We ran Pollmann-Büttner model on r²SCAN+rVV10, with the ions' screening on orthorhombic copper zinc silicon sulfide [Pmn2_1] and found that its binding energy of the direct exciton with the ions' screening is 0.0421 eV and its radius of the direct exciton with the ions' screening is 19.4 Å.